Simulation summary

Calculations on Ru(hfac)2(CO)2 adsorbed on Ru(0001) precovered with 12.6 Si per nm² (1.59 nm² cell, hfac: hexafluoroacetylacetonate) with RPBE//rev-vdW-DF2 (remark: the same calculation in rev-vdW-DF2 missed its lab check on clean surfaces; an adsorbed state may be short-lived; the layer has a lower arrangement that the search missed; the search may have missed a lower arrangement of the layer; the clean surface was searched harder than the layer) yield a change in adsorption energy from the clean surface (positive if weaker) of -0.03 eV.
Calculations on NH3 adsorbed on Rh(211) precovered with 1.7 (MeCp) per nm² (1.78 nm² cell) with RPBE//rev-vdW-DF2 (remark: the same calculation in rev-vdW-DF2 missed its lab check on clean surfaces; the layer has a lower arrangement that the search missed; the clean surface's cell may differ in width) yield a change in adsorption energy from the clean surface (positive if weaker) of 0.16 eV.